Calculated properties

r2SCAN meta-GGA predicts that an O atom (bonded to 4 In at 2.11 to 2.21 Å) in amorphous InGaZnO4 of low density (5.53 g/cm³) (defect-free, quenched sample 6) (remark: such values missed their lab check; a learned potential made the glass) has an electric quadrupole coupling constant C_Q of the O-17 nucleus of 1.13 MHz and an electric field gradient asymmetry parameter of 0.60.
RPBE + transition-state theory with a kT/h prefactor gives intact Si–Si bond close to the Si₄O₅N₂/Si(001) interface (0.1 Å into the amorphous Si4O5N2 from interface 2, total charge 0, reaction: Si-Si + H2 → Si-H + H-Si) (remark: one path at one site in one model; more than one step, with one saddle converged; not checked against measurements) a log10(kf/s⁻¹) with zero-point energy correction at 125 °C of -11.2, a log10(kf/s⁻¹) with zero-point energy correction at 400 °C of -1.1, a log10 k_−1 (k_−1 in s⁻¹, reverse step, ZPE-corrected) at 125 °C of 3.9 and a log10 k_−1 (k_−1 in s⁻¹, reverse step, ZPE-corrected) at 400 °C of 7.8.
r2SCAN+rVV10 gives the reaction O-H* + Mo(cht)(CO)3 → O-Mo(CO)3(cht·H)* (Mo(cht)(CO)3 = tricarbonyl(cycloheptatriene)molybdenum) at a full inhibitor layer of bis(dimethylamino)dimethylsilane (bound by SiMe2(NMe2)2 + H* → SiC4H12N* + C2H7N; 2.1 per nm²), less one molecule per cell, on a-SiO₂ (4.1 OH/nm²) (1.45 nm² supercell) (remark: one patch of a glass that a learned potential made; the reference layer relaxed to a lower form; the slab has a lower form) a reacting H–C bond distance at the saddle point of 1.26 Å, a reacting Mo–O bond distance at the saddle point of 3.07 Å, a reacting O–H bond distance at the saddle point of 1.46 Å and a reacting Mo–C bond distance at the saddle point of 2.52 Å.
r2SCAN meta-GGA gives an O atom (bonded to 3 In; 3.93 Å from the defect) at interstitial H (charge -1; as H on metal; nearest metals Ga at 1.8 Å, In at 1.9 Å, Ga at 2.8 Å, In at 3.1 Å and In at 3.3 Å) in a-In–Ga–Zn–O with cation ratio In:Ga:Zn = 2:2:1 (remark: not checked against measurements; a learned potential made the glass; usually not the lowest form at this charge; without the cell's charged background, about 0.2 eV higher per unit of positive charge; with the core hole its sign may differ) an O 1s BE shift (initial state only) vs. mean O BE of the defect-free film of -0.51 eV and an O 1s BE shift (initial state only, same atom, defective minus pristine) of -0.06 eV.